| Compound | Space group | experiment | Theory | Result |
|---|---|---|---|---|
| KCuThTe3 | Cmcm, No. 63 | - | r2SCAN+rVV10 | density 6.09 g/cm³; energy above competing phases -16 meV/atom; cohesive energy 4.30 eV/atom |
| Ca2CrNbO6 | P21/c, No. 14 | - | GGA-PBE | density 4.57 g/cm³; energy above competing phases -21 meV/atom; cohesive energy 6.11 eV/atom |
| NaZrSb | P4/nmm | - | r²SCAN | density 4.73 g/cm³; energy above competing phases 161 meV/atom; cohesive energy 3.65 eV/atom; states at Fermi level 0.67 per eV per atom |
| Co2SbTe | P-6m2, No. 187 | - | r²SCAN | density 8.34 g/cm³; cohesive energy 3.59 eV/atom; states at Fermi level 0.521 per eV per atom |
| Y2Co2In | Cmmm, No. 65 | - | r²SCAN | density 6.48 g/cm³; energy above competing phases 13 meV/atom; cohesive energy 4.36 eV/atom; states at Fermi level 0.51 per eV per atom |
| CsCu2VS4 | Ama2 | - | r2SCAN+rVV10 | density 3.91 g/cm³; energy above competing phases -31 meV/atom; cohesive energy 4.29 eV/atom |
| MgMn3Sn2 | P4mm, No. 99 | - | r²SCAN | density 5.85 g/cm³; energy above competing phases 35 meV/atom; cohesive energy 3.06 eV/atom; states at Fermi level 0.31 per eV per atom |
| B14Se5 | C2, No. 5 | - | r2SCAN+rVV10 | density 3.67 g/cm³; energy above competing phases 20 meV/atom; cohesive energy 5.52 eV/atom |
| Ca2C3 | P21/c, No. 14 | - | r²SCAN | density 2.64 g/cm³; energy above competing phases -146 meV/atom; cohesive energy 5.68 eV/atom |
| Mn2P | P-62m, No. 189 | density 6.32 g/cm³ (Fe2P type) | GGA-PBEsol | density 7.05 g/cm³; states at Fermi level 0.71 per eV per atom |
| Li3Mn3SiAs2 | P-62m, No. 189 | - | r²SCAN | density 4.28 g/cm³; cohesive energy 3.12 eV/atom; states at Fermi level 0.20 per eV per atom |
| KCaCl3 | Pnma | density 2.16 g/cm³ (chlorocalcite (orthorhombic)) | r2SCAN+rVV10 | density 2.21 g/cm³; energy above competing phases -13 meV/atom; cohesive energy 4.04 eV/atom |
| Ba(OH)2·H2O | Pm | Ba(OH)2(H2O) (phase not stated): density 3.743 g/cm³ (powder, relative density) | r2SCAN+rVV10 | density 3.82 g/cm³; energy above competing phases 23 meV/atom; cohesive energy 4.15 eV/atom |
| AcSn2Br7 | P21, No. 4 | - | r2SCAN+rVV10 | density 5.37 g/cm³; cohesive energy 3.56 eV/atom |
| FeGeN2 | Pna21 | - | r²SCAN | density 5.69 g/cm³; cohesive energy 4.63 eV/atom |
| sulvanite-type Cu3NbS4 | - | - | r²SCAN | density 4.14 g/cm³; energy above competing phases -70 meV/atom; cohesive energy 4.46 eV/atom |
| Na2CuGaP2 | Ibam, No. 72 | - | r2SCAN+rVV10 | density 3.73 g/cm³; cohesive energy 3.20 eV/atom |
| NiOs2O6 | P-31c, No. 163 | - | r²SCAN | density 9.72 g/cm³; energy above competing phases 22 meV/atom; cohesive energy 5.36 eV/atom |
| YIr2B2C | I4/mmm, No. 139 | - | r²SCAN | density 11.22 g/cm³; energy above competing phases 61 meV/atom; cohesive energy 7.03 eV/atom; states at Fermi level 0.31 per eV per atom |
| ThAl2 | Fd-3m, No. 227 | ThAl2 (AlB2 type, P6/mmm): density 6.85 g/cm³ (powder, X-ray density) | r²SCAN | density 7.32 g/cm³; energy above competing phases 58 meV/atom; cohesive energy 4.82 eV/atom; states at Fermi level 0.88 per eV per atom |
| Ba2YInSe5 | P-1, No. 2 | - | r2SCAN+rVV10 | density 5.34 g/cm³; cohesive energy 4.68 eV/atom |
| Cs2SrSnTe4 | I-42m, No. 121 | - | r2SCAN+rVV10 | density 4.91 g/cm³; energy above competing phases 37 meV/atom; cohesive energy 3.26 eV/atom |
| AsTe | P21/m, No. 11 | - | vdW-DF-cx | density 6.36 g/cm³; energy above competing phases 34 meV/atom; states at Fermi level 0.33 per eV per atom |
| Cs2AgScBr6 | Fm-3m, No. 225 | - | r2SCAN+rVV10 | density 4.59 g/cm³; energy above competing phases -4 meV/atom; cohesive energy 3.54 eV/atom |